First-principles data

Compound  Symmetry  Functional  Result
Ni₂Te₃O₈  C2/c  hybrid DFT (HSE06)  highest zone-centre vibrational wavenumber from HSE06, excluding the LO shift 776 cm^-1; band strength A of the most intense infrared absorption with the HSE06 hybrid functional 1133 km/mol per formula unit; volume-normalized sum of all IR mode intensities calculated with HSE06 50.33 km/mol per Å³; relative contribution of the most intense peak to the total infrared intensity at the HSE06 level 12 %
TiFeCoAl  F-43m  DFT (r2SCAN)  modulus of elasticity in shear 149 GPa; Young's modulus E 361 GPa